Task: estimate the transition-state theory on rev-vdW-DF2//r²SCAN+rVV10 result for tetraisopropoxohafnium adsorbed on Cu(111) (clean surface) (1.48 nm² of surface per supercell) (remark: this method missed its lab check on desorption).
Answer: Arrhenius activation energy of molecular desorption (250 °C) 1.36 eV, log10 of the rate constant of molecular desorption in s⁻¹ (150 °C) 3.6, log10 of the rate constant of molecular desorption in s⁻¹ (250 °C) 6.7, log10 of the rate constant of molecular desorption in s⁻¹ (350 °C) 8.8 and log10 of the rate constant of molecular desorption in s⁻¹ (450 °C) 10.2

Q: What does transition-state theory on r²SCAN+rVV10 give for (tert-butyl)phosphine adsorbed on amorphous HfO2 surface with an OH density of 6.7 nm⁻² (1.19 nm² of surface per supercell) (remark: not checked against measurements; one patch of a glass that a learned potential made)?
A: The Arrhenius activation energy of molecular desorption (250 °C) is 0.89 eV, the log10 of the prefactor of molecular desorption in s⁻¹ (250 °C) is 17.0, the log10 of the rate constant of molecular desorption in s⁻¹ (150 °C) is 6.3, the log10 of the rate constant of molecular desorption in s⁻¹ (250 °C) is 8.4, the log10 of the rate constant of molecular desorption in s⁻¹ (350 °C) is 9.7 and the log10 of the rate constant of molecular desorption in s⁻¹ (450 °C) is 10.7.

Q: What does transition-state theory on r²SCAN+rVV10 give for bis(cyclopentadienyl)ruthenium adsorbed on a full inhibitor layer of bis(dimethylamino)dimethylsilane (bound by SiMe2(NMe2)2 + H* → SiC4H12N* + C2H7N; 2.1 per nm²), less one molecule per cell, on amorphous SiO2 surface with an OH density of 4.1 nm⁻² (1.45 nm² of surface per supercell) (remark: not checked against measurements; one patch of a glass that a learned potential made; the reference layer relaxed to a lower form; the slab has a lower form; with estimated vibrations)?
A: The Arrhenius activation energy of molecular desorption (250 °C) is 0.58 eV, the log10 of the prefactor of molecular desorption in s⁻¹ (250 °C) is 16.3, the log10 of the rate constant of molecular desorption in s⁻¹ (150 °C) is 9.4, the log10 of the rate constant of molecular desorption in s⁻¹ (250 °C) is 10.7 and the log10 of the rate constant of molecular desorption in s⁻¹ (350 °C) is 11.6.

Task: estimate the transition-state theory on r²SCAN+rVV10 result for bis(ethylbenzene)molybdenum adsorbed on a full inhibitor layer of acetylacetone (enol) (bound by Hacac → C5H7O2* + ½ H2; 3.3 per nm²) on bare Mo(110) (1.54 nm² cell) (remark: not checked against measurements; with estimated vibrations).
Answer: Arrhenius activation energy of molecular desorption (250 °C) 0.63 eV, log10 of the prefactor of molecular desorption in s⁻¹ (250 °C) 18.4, log10 of the rate constant of molecular desorption in s⁻¹ (150 °C) 10.9 and log10 of the rate constant of molecular desorption in s⁻¹ (250 °C) 12.4

Q: What does transition-state theory on rev-vdW-DF2//r²SCAN+rVV10 give for bis(cyclopentadienyl)dimethylhafnium adsorbed on a full inhibitor layer of acetylacetone (enol) (bound by Hacac + NH2* → C5H7O2* + NH3; 3.4 per nm²) on amorphous Si3N4 with 4.3 NH2 and 4.3 NH per nm² (1.16 nm² cell) (remark: not checked against measurements; one patch of a glass that a learned potential made; the slab has a lower form; with estimated vibrations)?
A: The Arrhenius activation energy of molecular desorption (250 °C) is 0.55 eV, the log10 of the rate constant of molecular desorption in s⁻¹ (150 °C) is 11.2 and the log10 of the rate constant of molecular desorption in s⁻¹ (250 °C) is 12.5.

Q: What does transition-state theory on optB88-vdW//r²SCAN+rVV10 give for MoCl5 adsorbed on a full inhibitor layer of hexanethiol (bound by HexSH + OH* → C6H13S* + H2O; 4.5 per nm²), less one molecule per cell, on amorphous Al2O3 surface with an OH density of 7.2 nm⁻² (1.11 nm² of surface per supercell) (remark: not checked against measurements; one patch of a glass that a learned potential made; the slab has a lower form; with estimated vibrations)?
A: The Arrhenius activation energy of molecular desorption (400 °C) is 0.90 eV, the log10 of the rate constant of molecular desorption in s⁻¹ (250 °C) is 7.8, the log10 of the rate constant of molecular desorption in s⁻¹ (400 °C) is 9.8 and the log10 of the rate constant of molecular desorption in s⁻¹ (550 °C) is 11.0.

Task: estimate the transition-state theory on rev-vdW-DF2//r²SCAN+rVV10 result for HfCl4 adsorbed on a full inhibitor layer of benzenethiol (bound by PhSH → C6H5* + S* + ½ H2; 2.0 per nm²) on W(110) (clean surface) (1.48 nm² of surface per supercell) (remark: not checked against measurements; with estimated vibrations).
Answer: Arrhenius activation energy of molecular desorption (250 °C) 1.04 eV, log10 of the rate constant of molecular desorption in s⁻¹ (150 °C) 5.9, log10 of the rate constant of molecular desorption in s⁻¹ (250 °C) 8.3 and log10 of the rate constant of molecular desorption in s⁻¹ (350 °C) 9.9

Task: estimate the transition-state theory on r²SCAN+rVV10 result for (tert-butylimido)tris(dimethylamido)tantalum adsorbed on a full inhibitor layer of aniline (bound by aniline → C6H6N* + ½ H2; 1.9 per nm²) on Ru(0001) (clean surface) (1.57 nm² of surface per supercell) (remark: not checked against measurements; with estimated vibrations).
Answer: Arrhenius activation energy of molecular desorption (250 °C) 1.04 eV, log10 of the prefactor of molecular desorption in s⁻¹ (250 °C) 19.8, log10 of the rate constant of molecular desorption in s⁻¹ (150 °C) 7.4, log10 of the rate constant of molecular desorption in s⁻¹ (250 °C) 9.8 and log10 of the rate constant of molecular desorption in s⁻¹ (350 °C) 11.4

Q: What does transition-state theory on rev-vdW-DF2//r²SCAN+rVV10 give for acetic acid adsorbed on TiN(111) covered by a complete O layer continuing the N sublattice, with H on one third of the O atoms (0.93 nm² of surface per supercell) (remark: not checked against measurements)?
A: The Arrhenius activation energy of molecular desorption (250 °C) is 0.82 eV, the log10 of the rate constant of molecular desorption in s⁻¹ (150 °C) is 7.5, the log10 of the rate constant of molecular desorption in s⁻¹ (250 °C) is 9.4, the log10 of the rate constant of molecular desorption in s⁻¹ (350 °C) is 10.6 and the log10 of the rate constant of molecular desorption in s⁻¹ (450 °C) is 11.5.

Q: What does transition-state theory on r²SCAN+rVV10 give for MoCl5 adsorbed on a full inhibitor layer of acetic acid (bound by AcOH → C2H3O2* + H*; 3.2 per nm²), less one molecule per cell, on clean C54-TiSi2(001) (1.57 nm² of surface per supercell) (remark: not checked against measurements; the slab has a lower form; with estimated vibrations)?
A: The Arrhenius activation energy of molecular desorption (400 °C) is 3.92 eV, the log10 of the prefactor of molecular desorption in s⁻¹ (400 °C) is 19.4, the log10 of the rate constant of molecular desorption in s⁻¹ (250 °C) is -18.4, the log10 of the rate constant of molecular desorption in s⁻¹ (400 °C) is -10.0 and the log10 of the rate constant of molecular desorption in s⁻¹ (550 °C) is -4.6.

Task: estimate the transition-state theory on optB88-vdW//r²SCAN+rVV10 result for HfCl4 adsorbed on a full inhibitor layer of (dimethylamino)trimethylsilane (bound by SiMe3(NMe2) + H* → SiC3H9* + C2H7N; 3.4 per nm²), less one molecule per cell, on amorphous InGaZnO4 surface with an OH density of 6.9 nm⁻² (1.16 nm² of surface per supercell) (remark: not checked against measurements; it binds more strongly between the inhibitors; one patch of a glass that a learned potential made; the slab has a lower form; with estimated vibrations).
Answer: Arrhenius activation energy of molecular desorption (250 °C) 0.54 eV, log10 of the rate constant of molecular desorption in s⁻¹ (150 °C) 10.0, log10 of the rate constant of molecular desorption in s⁻¹ (250 °C) 11.3 and log10 of the rate constant of molecular desorption in s⁻¹ (350 °C) 12.1